| crystal | space group | case | theory | remark | result |
|---|---|---|---|---|---|
| NiAuSn6 | C2/m | (110) surface, 9.9 Å film | DFT (PBEsol) | - | work function 4.3 eV |
| LaH<sub>2</sub>I | P-3m1, #164 | - | HSE06+D3 | - | calculated smallest direct gap 3.448 eV; hole mass (harmonic mean over directions) 0.994 m_e |
| Cd<sub>3</sub>HgSe<sub>2</sub>Te<sub>2</sub> | Cmm2, #35 | S-for-Te substitution, 1 of 8 replaced | MACE-MPA-0 (machine-learned potential) | - | substitution energy -0.2 eV |
| rock-salt BaO | Fm-3m | Cs substituting for Ba, 1 in 27 | DFT (PBEsol) | doubtful | net spin moment of the cell 0.249 μB; largest spin moment on one atom 0.054 μB |
| ZrTi<sub>2</sub>N<sub>3</sub> | P-3m1, #164 | neutral interstitial H atom, 48-atom host supercell, chemical potentials taken from the elemental phases | DFT-LDA | doubtful: it includes the strain energy of another functional's geometry | defect formation energy 1.4 eV |
| HfAs (001) surface | Cmcm, #63 | 10.9 Å thick film | HSE06 hybrid DFT | - | calculated band gap 0.0 eV |
| GdCo<sub>2</sub>Ge<sub>2</sub> | I4/mmm, #139 | neutral Co vacancy, 30-atom simulation cell | DFT (PBEsol) | - | density of states within about 0.4 eV of the Fermi level 0.718 states/eV per atom; net spin moment of the cell 0.000 μB; largest spin moment on one atom 7.021 μB |
| A15 Cr<sub>3</sub>Pt | Pm-3n, #223 | - | HSE06 hybrid DFT | - | density of states within about 0.4 eV of the Fermi level 1.068 states/eV per atom |